Simulation summary

| compound | case | functional | remark | result |
|---|---|---|---|---|
| Pt(MeCp)Me3 adsorbed on bare NiSi(010), in the setting Pnma, whose b is the shortest axis | coverage 0.89 per nm², reacted: split into PtC2H6 (on Ni and Si), C6H7 (on Ni and Si) and CH3 (on Si), 6 Pt-C bonds opened | r2SCAN+rVV10 | not checked against measurements; the thin slab distorts; the surface is metastable, as it has a lower form; other products may be lower | reactive adsorption energy relative to the gas-phase molecule (negative = exothermic) -5.06 eV |
| alpha-gallium mononitride | platinum dopant on a gallium site (Pt$_{\mathrm{Ga}}$), charge -1, spin 1, about C3v symmetry, nucleus: Ga with 4 N at 1.93 to 1.95 Å, 6.38 Å from the atom with the most spin, mean of 6 alike | r2SCAN on HSE06 geometries | the isotropic part lacks core polarization; in a test radical the isotropic part was over 25% off the all-electron value | ⁶⁹Ga isotropic hyperfine coupling 4.12 MHz; dipolar hyperfine coupling T(⁶⁹Ga) (A∥ = A$_{iso}$ + 2T) 0.31 MHz |
| monoclinic gallium sesquioxide | osmium dopant on a gallium site (Os$_{\mathrm{Ga}}$), charge +1, spin 1, on the Ga site with 6 O at a mean 2.00 Å, about Cs symmetry, nucleus: Ga with 4 O at 1.82 to 1.88 Å, 3.38 Å from the atom with the most spin, mean of 2 alike | HSE06 hybrid DFT | - | atomic spin population (Voronoi partitioning) 0.005 electrons; integrated s spin density inside the atomic PAW sphere 0.002 electrons; N$_p$↑ − N$_p$↓ in the atom's PAW sphere 0.003 electrons; d contribution to the site's PAW-sphere spin magnetisation 0.002 electrons |
| the aqueous conversion of [As(C4H3O6)(OH)]⁻ (trigonal pyramidal, singlet, ligand bound by 1 alcohol O and 1 carboxyl O, protonated at alcohol O) to [As(C4H3O6)(OH)(H2O)]⁻ (seesaw, singlet, ligand bound by 1 alcohol O and 1 carboxyl O, protonated at alcohol O) | balanced by liquid water; ligand, in any protonation state: L-tartrate | LC-ωPBE-D3(BJ)/SMD//B3LYP-D4 with no outer waters | not checked against measurements | standard Gibbs free energy change at 25 °C 18.0 kJ/mol |
| EtSH adsorbed on AlN(10-10), with one NH2 on each top Al and one H on each top N | coverage 1.08 per nm², intact | r2SCAN+rVV10 | - | energy cost of deforming the surface to its adsorbed geometry 0.02 eV; adsorbate deformation energy 0.01 eV; E$_{int}$ between the deformed adsorbate and surface -0.50 eV; adsorption energy contribution from nonlocal vdW correlation -0.24 eV |
| gaseous GaS | name: gallium monosulfide | binary-encounter-Bethe (BEB) theory on G0W0 levels//ωB97X-D3(BJ) | not checked against measurements | total ionization cross section at an incident electron energy of 70 eV 7.72 Å²; total ionization cross section at an incident electron energy of 100 eV 7.20 Å²; total ionization cross section at an incident electron energy of 200 eV 5.54 Å²; total ionization cross section at an incident electron energy of 500 eV 3.33 Å²; total ionization cross section at an incident electron energy of 1000 eV 2.08 Å² |
| the reaction Ir(CH2CHCH2)3* → Ir(CH2CHCH2)2* + CH2CHCH2* on Ir(111) precovered with 3.7 NH per nm² | 1.61 nm² cell | optB88-vdW//rev-vdW-DF2 | the same calculation in rev-vdW-DF2 missed its lab check on clean surfaces' barriers; counts from the reactant's rearranged layer; the top may be too high, as its layer is in a higher form than the reactant's; the search may have missed a lower arrangement of the layer; any barrier to entering the layer is left out; DFT didn't follow the whole path; the saddle is mainly another motion than the bond's breaking | transition-state energy referenced to the vapour-phase reactant 0.02 eV |
| self-supporting (101)-cut sheet of tetragonal anatase (I41/amd) TiO$_2$ made up of 6 layers of cations | (2×1) surface supercell, unpassivated, 2 La_Ti + 1 V_O per 39 Å², dopants in the top cation layer | r2SCAN on r2SCAN+rVV10 geometries | the same calculation in r2SCAN+rVV10 missed its lab check | energy of segregation from the slab's innermost layers (negative when energetically favourable) -0.121 eV per La |